Computed values

formula  symmetry  case  theory  remark  surface energy γ [J/m^2]
LaAgGa$_{2}$Al  I$\bar{4}$m2  (100) face, 8.5-Å-thick slab  SevenNet-0 (machine-learned potential)  -  0.9
NbFeNi$_{2}$  I4/mmm  (100) face, 5.4-Å-thick slab  DFT (PBEsol)  -  2.8
Cd4ZnSTe4  R3m  (11-20) surface, 8.9 Å film  hybrid DFT (HSE06)  -  0.2
Ir$_{3}$Co$_{2}$  R$\bar{3}$m  (10$\bar{1}$1) face, 4.6-Å-thick slab  PET-OMat-S (machine-learned potential)  -  2.6
LaZnSi  I$\bar{4}$m2  (100) face, 8.5-Å-thick slab  HISS+SOC  doubtful: it includes the strain energy of another functional's geometry  1.3
La$_{2}$NiCuGe$_{2}$  P$\bar{6}$m2  (11$\bar{2}$0) face, 8.3-Å-thick slab  DFT (r2SCAN)  -  1.3
RhSbO$_{4}$  P2$_{1}$/c  (010) face, 4.6-Å-thick slab  BLYP  doubtful: it includes the strain energy of another functional's geometry  0.6
Ba$_{6}$PtS$_{5}$  C2/m  (010) face, 20.1-Å-thick slab  SCAN+rVV10  doubtful: it includes the strain energy of another functional's geometry  0.8
La$_{3}$Zn$_{2}$  I4/mmm  (101) face, 11.0-Å-thick slab  DFT (r2SCAN)  -  1.0
CaYSeS  R3m  (11$\bar{2}$0) face, 7.9-Å-thick slab  DFT (r2SCAN)  -  1.1
Ni$_{6}$BSn$_{2}$  Fm$\bar{3}$m  (111) face, 4.3-Å-thick slab  hybrid DFT (HSE06)  doubtful: it includes the strain energy of another functional's geometry  1.5
NiTi  Pnma  (010) face, 8.1-Å-thick slab  hybrid DFT (HSE06)  doubtful: it includes the strain energy of another functional's geometry  2.4
W$_{3}$Mo  I4/mmm  (100) face, 4.5-Å-thick slab  DFT (r2SCAN)  -  3.2
BaMgBiF  P4/nmm  (100) face, 9.3-Å-thick slab  PET-MAD-S 1.6 (machine-learned potential)  -  0.6
Rh$_{3}$Pt  I4/mmm  (100) face, 3.8-Å-thick slab  HISS  doubtful: it includes the strain energy of another functional's geometry  2.7
SrAl$_{2}$TiO$_{6}$  C2/c  (001) face, 8.3-Å-thick slab  AM05  doubtful: it includes the strain energy of another functional's geometry  1.1